- Hf$_2$TiSiC$_4$ [P3m1, #156], P3m1 ordering, 10% unlike pairs: PET-OMat-S (machine-learned potential) heat of formation -0.20 eV atom⁻¹
- TiPtAl [P6$_3$/mmc, #194]: hybrid DFT (HSE06) (remark: doubtful: it includes the strain energy of another functional's geometry) heat of formation -1.04 eV atom⁻¹